Calculated properties

HSE06 gives the (101̄) surface plane of MoO₈N₂ in P2₁/c (half a layer of O termination above N, 2 O, O, Mo, O, half a layer of O and 2 O, from the bulk band edges) a conduction band minimum below the vacuum level of 5.1 eV. DD-RSH-CAM gives La_Hg in Hg₂CuBS₄ in I4̄ (2c site (0, 0.5, 0.25)) an E(+/0) - E_VBM of 1.50 eV and an E_CBM - E(+/0) of 0.00 eV. r2SCAN predicts that the (110) surface plane of ScMn₄Al₈ intermetallic in I4/mmm (half a layer of Mn termination above 2 Al) has a Mn surface-atom displacement along the outward normal, referenced to the slab center of 0.14 Å. HSE06 gives the (100) surface plane of UP₄S₁₂ in I4₁/a (PS termination above S, from the bulk band edges) an E_vac − E_VBM of 7.0 eV. HSE06 predicts that ZrP2S6 in R3 has a theoretical single-layer band gap of 2.93 eV. r²SCAN with HSE06 band edges predicts that V_Ba in barium magnesium oxide BaMgO₂ in P4/nmm (remark: further charges may be stable) has a zero-phonon line (ZPL) for electron capture at q = -1 of 3.06 eV. HSE06 predicts that the P_Si-Ti_Si complex in beta-Si₃N₄ (remark: some electrons of P_Si–Ti_Si(-3) may be the host's own; some electrons of P_Si–Ti_Si(-4) may be the host's own; P_Si–Ti_Si(-4) may not be converged) has an E(3−/4−) - E_VBM of 5.60 eV and an E_CBM - E(3−/4−) of 0.17 eV. r²SCAN+U gives the (110) surface plane of bismuth iron oxide Bi₃FeO₆ in Cmc2₁ (O termination above Bi, O and Fe) a direction-averaged surface stress (tensile positive) of 0.1 N/m. r²SCAN+rVV10 with HSE06 band edges gives interstitial Li in S2I2O11 in P21/c (in equilibrium with the phases into which the crystal would decompose) (remark: further charges may be stable) a defect formation energy ΔHD,q (q = +1, EF = EV) of -1.19 eV and a defect formation energy ΔHD,q (q = 0, EF = EV) of 2.23 eV. HSE06 gives B diffusing interstitially in wurtzite GaN (+1 charge state) (remark: this method missed its lab check) a (0 0 1) in-plane migration barrier of 1.33 eV. r2SCAN predicts that the (001) surface plane of strontium copper zinc oxide Sr₉Cu₂Zn₄O₁₄ in C2/m (Zn termination above O, from the bulk band edges) has a conduction band minimum below the vacuum level of 2.0 eV. r²SCAN+rVV10 with HSE06 band edges gives V_Te in GeSb₂Te₄ in R3m (Wyckoff site 3a, (x, y, z) = (0, 0, 0.11), atomic chemical potentials minimizing the defect formation energy) (remark: further charges may be stable) a defect formation energy ΔHD,q (q = +2, EF = EV) of 1.32 eV and a defect formation energy ΔHD,q (q = 0, EF = EV) of 1.09 eV. r2SCAN predicts that V_Se× in Y₄SiSe₃ in I4/mmm (Wyck. 2b, frac. coords. 0 0 0.5, Se-rich environment) has a ΔEf of 4.5 eV. r²SCAN+U predicts that the (100) surface plane of iron oxide Fe₁₀O₁₁ in P1̄ (O termination above Fe and FeO) has a surface energy γ of 0.9 J m⁻². r2SCAN predicts that the (001) surface of HfTi2Pt4Sb4 in I-42m (ending in half a plane of HfSb2 over 2 Pt) has a Sb surface-atom displacement along the outward normal, referenced to the slab center of -0.04 Å and a Hf surface-atom displacement along the outward normal, referenced to the slab center of -0.07 Å. PBE0 gives Ca on Hf's site next to Nb on Hf's site in monoclinic HfO2 in P21/c a pairing energy (energy cost of separating the pair) for (Ca_Hf–Nb_Hf)′ formed from Ca_Hf′′ + Nb_Hf• of 0.67 eV, a pairing energy (energy cost of separating the pair) for (Ca_Hf–Nb_Hf)′′ formed from Ca_Hf′′ + Nb_Hf× of 0.14 eV and a pairing energy (energy cost of separating the pair) for (Ca_Hf–Nb_Hf)′′′ formed from Ca_Hf′′ + Nb_Hf′ of -0.39 eV. r2SCAN predicts that the (101̄1) surface plane of AlTi₂C MAX phase in P6₃/mmc (C termination above Al) has a work function φ of 4.5 eV. r²SCAN with HSE06 band edges predicts that Alᵢ in bismuth aluminum oxide Bi₃Al₅O₁₂ in Ia3̄d (remark: further charges may be stable) has a free-to-bound emission linewidth at 300 K (hole capture in charge state +1) of 0.66 eV. r²SCAN+rVV10 predicts that the (101̄1) surface plane of cesium europium sulfide CsEuS₂ in R3̄m (half a layer of Cs termination above S) has a Cs surface-atom displacement along the outward normal, referenced to the slab center of 0.21 Å. r²SCAN+rVV10 predicts that EuGa2I6 in R3 has a magnitude of ms(Eu) with SOC of 6.90 Bohr magnetons and a spin contribution to the total magnetic moment with SOC of 6.98 μB per formula unit. r2SCAN predicts that the (001) surface plane of Fe₂LaAsN in Cmcm (half a layer of LaAs termination above Fe) has a direction-averaged surface stress (tensile positive) of 0.9 N/m. r2SCAN predicts that the hafnium niobium carbide HfNbC₂ in R3̄m has an atomic volume of 12 Å³ per atom. r2SCAN predicts that the (110) surface plane of Cu3Au-type Mn₃Ge (half a layer of Mn termination above MnGe) has a direction-averaged surface stress (tensile positive) of 0.8 N/m. HSE06 gives V_S in NbCu₃Se₂S₂ in Cmm2 an E(+/0) - E_VBM of 0.83 eV, an E_CBM - E(+/0) of 1.49 eV, an E(0/−) - E_VBM of 2.19 eV and an E_CBM - E(0/−) of 0.12 eV. r2SCAN gives the (001) surface plane of titanium germanide Ti₅Ge₄ in Pnma (2 Ti termination above 2 Ti and Ge) a Ti surface-atom displacement along the outward normal, referenced to the slab center of -0.41 Å. r²SCAN+rVV10 with HSE06 band edges predicts that Sb_Mo in MoO₃-II has an E(3+/2+) - E_VBM of 0.04 eV, an E_CBM - E(3+/2+) of 3.24 eV, an E(2+/+) - E_VBM of 1.08 eV, an E_CBM - E(2+/+) of 2.21 eV, an E(+/0) - E_VBM of 1.09 eV and an E_CBM - E(+/0) of 2.19 eV. r²SCAN+U gives the (001) surface plane of SrFe₂P₄O₁₄ in P1̄ (half a layer of SrFe termination above O, from the bulk band edges) a conduction band minimum below the vacuum level of 3.6 eV. r²SCAN+rVV10 gives Ta₂Te₂Se in C2/m a formation enthalpy of -0.6 eV/atom. HSE06 predicts that interstitial Bi in BiIn3S4 in Cc (remark: further charges may be stable) has an E(3+/2+) - E_VBM of 0.41 eV, an E_CBM - E(3+/2+) of 0.79 eV, an E(2+/+) - E_VBM of 0.47 eV, an E_CBM - E(2+/+) of 0.73 eV, an E(+/0) - E_VBM of 1.19 eV and an E_CBM - E(+/0) of 0.01 eV. HSE06 gives F_Se in ordered Mg₀.₇₅Hg₀.₂₅Se in P4̄3m an E(+/−) - E_VBM of 1.98 eV and an E_CBM - E(+/−) of 0.35 eV. r²SCAN+rVV10 predicts that the (100) surface plane of C₈H₁₆FeN₄Na₂O₄S₂ in P2₁/c (H₀.₅O₀.₅ (out of HON) termination above 0.5 H (out of 2 H), half a layer of Na, 1.5 H (out of 2 H), H₀.₅O₀.₅N (out of HON) and H, from the bulk band edges) has an E_vac − E_VBM of 5.2 eV. r²SCAN+rVV10 gives the (010) surface of Sn2WO5 in P21/c (ending in O over Sn) a surface energy γ of 0.2 J m⁻².